DFT results

1. α-quartz silicon dioxide, chromium atom occupying a silicon lattice site (Cr_Si), charge -1, spin 3/2, about C2 symmetry, nucleus: O with 1 Si at 1.57 Å and 1 Cr at 1.85 Å, 1.85 Å from the atom with the most spin, mean of 2 alike: r2SCAN on HSE06 geometries ¹⁷O NQCC -2.70 MHz, local spin population from Voronoi analysis 0.064 electrons
2. monoclinic hafnia, titanium atom occupying a hafnium lattice site (Ti_Hf), charge -1, spin 1/2, about C1 symmetry, nucleus: O with 3 Hf at 2.11 to 2.21 Å and 1 Ti at 2.19 Å, 2.19 Å from the atom with the most spin: r2SCAN on HSE06 geometries ¹⁷O NQCC 0.68 MHz, local spin population from Voronoi analysis 0.016 electrons